Crystal, Symmetry, Method, Energy by which FM order is favored over the best competing order [meV per magnetic atom]
VPdAu, Imm2, r²SCAN, -168
tetragonal Cu4O5Pt, P42/m, r²SCAN+U+rVV10, -32